DFT results

Ba3P2O2Se6 [P-3m1], on the lattice of Ba3P2O2S6
functional: r²SCAN
remark: doubtful
direction-averaged hole mass m_h (harmonic mean): 0.516 m_e

Cs4CrGeBr12 [R-3m]
functional: r²SCAN+rVV10
N(E) within ~0.4 eV of E_F: 0.910 states/eV per atom
spin polarization near E_F: 23.51 %
largest local magnetic moment (spin contribution): 2.580 μB